LDA predicts that Si$_{2}$CGe (R3m, No. 160) has a density of states within about 0.4 eV of the Fermi level of 0.179 states/eV per atom.
rev-vdW-DF2 gives a neutral boron interstitial (B$_{i}$) in Pd$_{6}$AlBBi (P-6, No. 174) (27-site supercell) a density of states within about 0.4 eV of the Fermi level of 0.284 states/eV per atom.
PBE+D3(BJ) gives TaWS$_{4}$ (P1, No. 1) a density of states within about 0.4 eV of the Fermi level of 0.398 states/eV per atom.
PBEsol gives TiNbMoSi$_{6}$ (P2, No. 3) a density of states within about 0.4 eV of the Fermi level of 0.335 states/eV per atom.